DFT results

compound & method & remark & result \\
\hline
Ge adatom on adsorbate-free, siloxane-terminated α-quartz SiO2(0001), single-adatom limit & transition-state theory on HSE06//r2SCAN+rVV10 with r2SCAN+rVV10's prefactor & the same calculation in r2SCAN+rVV10 missed its lab check on barriers & surface-diffusion hop rate per path, lowest-barrier direction, 25 °C 3.9e+10 s⁻¹; surface-diffusion hop rate per path, lowest-barrier direction, 100 °C 9e+10 s⁻¹ \\
a single Au adatom on Ta(110) under 3% of biaxial tension & transition-state theory on RPBE with r2SCAN+rVV10's prefactor & not checked against measurements & surface-diffusion hop rate per path, lowest-barrier direction, 25 °C 1.8e+06 s⁻¹; surface-diffusion hop rate per path, lowest-barrier direction, 100 °C 2.4e+07 s⁻¹; surface-diffusion hop rate per path, lowest-barrier direction, 250 °C 4.5e+08 s⁻¹; surface-diffusion hop rate per path, lowest-barrier direction, 400 °C 2.3e+09 s⁻¹ \\
a single Cr adatom on bare NiAl(110) & transition-state theory on rev-vdW-DF2 with r2SCAN+rVV10's prefactor & the same calculation in r2SCAN+rVV10 missed its lab check on barriers & surface-diffusion hop rate per path, lowest-barrier direction, 25 °C 3.9e+07 s⁻¹; surface-diffusion hop rate per path, lowest-barrier direction, 100 °C 3.8e+08 s⁻¹; surface-diffusion hop rate per path, lowest-barrier direction, 250 °C 5.2e+09 s⁻¹; surface-diffusion hop rate per path, lowest-barrier direction, 400 °C 2.2e+10 s⁻¹ \\
a single Hf adatom on Ir(100) & transition-state theory on r2SCAN+rVV10 & this method missed its lab check on barriers & surface-diffusion hop rate per path, lowest-barrier direction, 25 °C 2e-10 s⁻¹; surface-diffusion hop rate per path, lowest-barrier direction, 100 °C 5.3e-06 s⁻¹; surface-diffusion hop rate per path, lowest-barrier direction, 250 °C 0.59 s⁻¹; surface-diffusion hop rate per path, lowest-barrier direction, 400 °C 370 s⁻¹ \\
Cr_1 on Ni(111) & transition-state theory on r2SCAN+rVV10 with RPBE's prefactor & this method missed its lab check on barriers; only a scale, as the barrier is under 3 kT & surface-diffusion hop rate per path, lowest-barrier direction, 25 °C 2.6e+11 s⁻¹; surface-diffusion hop rate per path, lowest-barrier direction, 100 °C 3.7e+11 s⁻¹; surface-diffusion hop rate per path, lowest-barrier direction, 250 °C 5.6e+11 s⁻¹; surface-diffusion hop rate per path, lowest-barrier direction, 400 °C 7e+11 s⁻¹ \\
a single W adatom on Al(111) with W in a quarter of its top layer & transition-state theory on PBEsol & not checked against measurements; the adatom is partly embedded, or the surface buckles under it; the added element's arrangement is assumed; the prefactor is assumed, and may be tenfold off & surface-diffusion hop rate per path, lowest-barrier direction, 25 °C 1.5e-25 s⁻¹; surface-diffusion hop rate per path, lowest-barrier direction, 100 °C 6.7e-18 s⁻¹; surface-diffusion hop rate per path, lowest-barrier direction, 250 °C 3.9e-09 s⁻¹; surface-diffusion hop rate per path, lowest-barrier direction, 400 °C 0.00030 s⁻¹ \\
isolated Mn adatom on F-covered Si(111) (F bound 1:1 to the top-layer Si atoms) & transition-state theory on r2SCAN+rVV10 & this method missed its lab check on barriers; functionals disagree on its spin; an idealized termination & surface-diffusion hop rate per path, lowest-barrier direction, 25 °C 2.8e+09 s⁻¹; surface-diffusion hop rate per path, lowest-barrier direction, 100 °C 1.1e+10 s⁻¹; surface-diffusion hop rate per path, lowest-barrier direction, 250 °C 4.9e+10 s⁻¹ \\
single Os adatom on clean AlN(10-10) & transition-state theory on PBEsol with r2SCAN+rVV10's prefactor & the same calculation in r2SCAN+rVV10 missed its lab check on barriers; assumes that the spin changes freely along the path; functionals disagree on its spin; the prefactor is assumed, and may be tenfold off & surface-diffusion hop rate per path, lowest-barrier direction, 25 °C 29000 s⁻¹; surface-diffusion hop rate per path, lowest-barrier direction, 100 °C 1.4e+06 s⁻¹; surface-diffusion hop rate per path, lowest-barrier direction, 250 °C 1.2e+08 s⁻¹; surface-diffusion hop rate per path, lowest-barrier direction, 400 °C 1.4e+09 s⁻¹ \\
Bi_1 on Fe(100) & transition-state theory on r2SCAN+rVV10 with RPBE's prefactor & this method missed its lab check on barriers & surface-diffusion hop rate per path, lowest-barrier direction, 25 °C 2.2e-05 s⁻¹; surface-diffusion hop rate per path, lowest-barrier direction, 100 °C 0.058 s⁻¹; surface-diffusion hop rate per path, lowest-barrier direction, 250 °C 470 s⁻¹; surface-diffusion hop rate per path, lowest-barrier direction, 400 °C 68000 s⁻¹ \\
a single Si adatom on bare α-Al2O3(0001) & transition-state theory on PBEsol & the same calculation in r2SCAN+rVV10 missed its lab check on barriers; the prefactor is assumed, and may be tenfold off & surface-diffusion hop rate per path, lowest-barrier direction, 25 °C 1000 s⁻¹; surface-diffusion hop rate per path, lowest-barrier direction, 100 °C 120000 s⁻¹; surface-diffusion hop rate per path, lowest-barrier direction, 250 °C 2.9e+07 s⁻¹; surface-diffusion hop rate per path, lowest-barrier direction, 400 °C 6.5e+08 s⁻¹ \\
isolated Co adatom on monolayer WS2 under 1.5% biaxial tensile strain & transition-state theory on r2SCAN+rVV10 & this method missed its lab check on barriers & surface-diffusion hop rate per path, lowest-barrier direction, 25 °C 0.059 s⁻¹; surface-diffusion hop rate per path, lowest-barrier direction, 100 °C 37 s⁻¹; surface-diffusion hop rate per path, lowest-barrier direction, 250 °C 56000 s⁻¹; surface-diffusion hop rate per path, lowest-barrier direction, 400 °C 3.2e+06 s⁻¹ \\
a single Zn adatom on Nb(110) & transition-state theory on PBEsol with r2SCAN+rVV10's prefactor & the same calculation in r2SCAN+rVV10 missed its lab check on barriers; only a scale, as the barrier is under 3 kT & surface-diffusion hop rate per path, lowest-barrier direction, 400 °C 8.9e+10 s⁻¹ \\